Computed values

ordered Ba0.375Sr0.625 [Cmmm]
functional: DFT (r2SCAN)
density: 2.97 g/cm³

Ti6Mn5Fe [Immm]
functional: DFT (r2SCAN)
density: 6.22 g/cm³

gallium selenide (GaSe2) [P1]
functional: r2SCAN+rVV10
density: 4.97 g/cm³

Na2HoMoO4(PO4) [Ibca]
functional: DFT (r2SCAN)
density: 4.19 g/cm³